PBEsol at r2SCAN's lattice predicts that the O-Be pair (ON–BeGa) in wurtzite gallium nitride (q = 0, C3v) has a ⟨d(Be–N)⟩ over 3 N neighbors of the defect Be of 1.751 Å and a ⟨d(O–Ga)⟩ over 3 Ga neighbors of the defect O of 1.977 Å.
r²SCAN predicts that the C-Be pair (CN–BeAl) in w-aluminum nitride (q = 0, C3v) has a ⟨d(Be–N)⟩ over 3 N neighbors of the defect Be of 1.720 Å, a ⟨d(C–Al)⟩ over 3 Al neighbors of the defect C of 1.932 Å and a net spin magnetic moment of 0 μB.